Calculated properties

1. Zn₀.₂₅Cd₀.₇₅Se/Zn₀.₂₅Mg₀.₇₅Se heterostructure on InP(001): HSE06 + spin-orbit coupling electron barrier from the first layer into the second 0.923 eV, hole barrier from the first layer into the second 0.679 eV, computed first layer's gap 1.51 eV, computed second layer's gap 3.11 eV
2. InAs₀.₉₃₇₅Sb₀.₀₆₂₅/AlAs₀.₃₇₅Sb₀.₆₂₅ heterostructure on InAs(001): HSE06 + spin-orbit coupling electron barrier from the first layer into the second 1.12 eV, hole barrier from the first layer into the second 0.0205 eV, computed first layer's gap 0.212 eV, computed second layer's gap 1.36 eV
3. GaSb/In₀.₅₆₂₅Al₀.₄₃₇₅As heterostructure on In₀.₅₆₂₅Ga₀.₄₃₇₅As(001): HSE06 + spin-orbit coupling electron barrier from the first layer into the second -0.459 eV, hole barrier from the first layer into the second 1.09 eV, computed first layer's gap 0.655 eV, computed second layer's gap 1.29 eV
4. Zn₀.₇₅Mg₀.₂₅Se/In₀.₆₂₅Al₀.₃₇₅P heterostructure on In₀.₉₃₇₅Ga₀.₀₆₂₅P(110): HSE06 + spin-orbit coupling (remark: this method failed a lab check: barrier for electrons) electron barrier from the first layer into the second 0.146 eV
5. AlP/In0.5Al0.1875Ga0.3125P on GaAs(001): HSE06 + spin-orbit coupling electron barrier from the first layer into the second 0.566 eV, hole barrier from the first layer into the second -0.292 eV, computed first layer's gap 1.89 eV, computed second layer's gap 2.16 eV
6. In₀.₅Al₀.₀₆₂₅Ga₀.₄₃₇₅As/Al₀.₆₂₅Ga₀.₃₇₅As₀.₃₁₂₅Sb₀.₆₈₇₅ heterostructure on InP(001): HSE06 + spin-orbit coupling electron barrier from the first layer into the second 0.912 eV, hole barrier from the first layer into the second -0.375 eV, computed first layer's gap 0.742 eV, computed second layer's gap 1.28 eV
7. Si₀.₁₂₅Ge₀.₈₇₅/Si₀.₈₇₅Ge₀.₁₂₅ heterostructure on Si₀.₈₇₅Ge₀.₁₂₅(001): HSE06 + spin-orbit coupling electron barrier from the first layer into the second -0.308 eV, hole barrier from the first layer into the second 0.784 eV, computed first layer's gap 0.594 eV, computed second layer's gap 1.07 eV
8. In₀.₈₁₂₅Ga₀.₁₈₇₅As/InP heterostructure on In₀.₇₅Al₀.₂₅As(001): HSE06 + spin-orbit coupling electron barrier from the first layer into the second 0.433 eV, hole barrier from the first layer into the second 0.370 eV, computed first layer's gap 0.406 eV, computed second layer's gap 1.21 eV
9. In0.75Ga0.25As/In0.25Al0.75As on In0.25Al0.75As(001): HSE06 + spin-orbit coupling electron barrier from the first layer into the second 0.923 eV, hole barrier from the first layer into the second 0.538 eV, computed first layer's gap 0.468 eV, computed second layer's gap 1.93 eV
10. Hg0.6875Cd0.3125Te/Hg0.1875Zn0.5Cd0.3125Te on CdTe(001): HSE06 + spin-orbit coupling electron barrier from the first layer into the second 0.711 eV, hole barrier from the first layer into the second 0.155 eV, computed first layer's gap 0.105 eV, computed second layer's gap 0.972 eV
11. In0.875Ga0.125As/In0.25Al0.75As0.4375Sb0.5625 on In0.625Al0.375As(001): HSE06 + spin-orbit coupling electron barrier from the first layer into the second 1.19 eV, hole barrier from the first layer into the second -0.124 eV, computed first layer's gap 0.362 eV, computed second layer's gap 1.43 eV
12. GaAs0.0625Sb0.9375/InAs on In0.9625Ga0.0375P(001): HSE06 + spin-orbit coupling electron barrier from the first layer into the second -1.00 eV, hole barrier from the first layer into the second 0.650 eV, computed first layer's gap 0.671 eV, computed second layer's gap 0.317 eV